DFT results

rock-salt NbC (Fm-3m), (001) surface, 13.4 Å film by DFT (PBE) => mean distance to the nearest neighbour 2.184 Å, distance between the film's outermost nuclei 11.31 Å, shortest distance between two atoms 2.075 Å
rhombohedral Mg2AsI (R3m) by DFT (LDA) => calculated widest gap near the Fermi level 0.758 eV, calculated gap between filled and empty levels 0.758 eV
tetragonal FeNiTlS2 (I-4m2) by SevenNet-0 (machine-learned potential) (remark: not the ground state) => volume 18.9 Å³ per atom
orthorhombic InGaAlSb3(100) slab (Imm2), 6.7 Å thick film by DFT (PBEsol) (remark: doubtful) => work function 4.65 eV
trigonal ZrTaNb2N4 (P3m1), substitutional antimony impurity at the tantalum site (Sb_Ta), 1 out of 4 by DFT (PBEsol) => density of states within about 0.4 eV of the Fermi level 0.286 states/eV per atom
monoclinic ordered Mg0.5Zn0.5Cl2 (P2/m), 2D sheet, 2 layers thick by LDA (VWN) => calculated band gap 4.21 eV
cubic ordered Ge0.5Sn2.5N4 (F-43m), substitutional antimony impurity at the tin site (Sb_Sn) (4-fold site), 20% Sb-doped by DFT (r2SCAN) => lattice constant a 8.990 Å, mean distance from the doped site to its 4 nearest neighbours 2.095 Å, change in volume per atom 2.445 %
monoclinic In2GaSe2S (Cm), 2D sheet, 2 layers thick by PBE+D3(BJ) => electron affinity 4.66 eV
La2YAl3O9 (P-3m1) by DFT (PBE) => density 6.066 g/cm³, mean distance to the nearest neighbour 2.040 Å, lattice constant a 5.347 Å, lattice constant c 6.541 Å, mean distance from La to its 12 nearest neighbours 2.681 Å, mean distance from Y to its 12 nearest neighbours 2.655 Å
AlAs, (10-10) thin film, t ≈ 14 Å, outermost As atoms replaced with N by r²SCAN+rVV10 => electron affinity 3.58 eV
cubic ordered ZnSe0.25S0.75 (P-43m), substitutional gallium impurity at the zinc site (Ga_Zn), 1 out of 16 by DFT (r2SCAN) => lattice constant a 5.481 Å, mean distance from the doped site to its 4 nearest neighbours 2.486 Å, change in volume per atom 1.280 %
GaSe, sheet, under +2% of biaxial strain in its plane by DFT (r2SCAN) => ionization potential 6.04 eV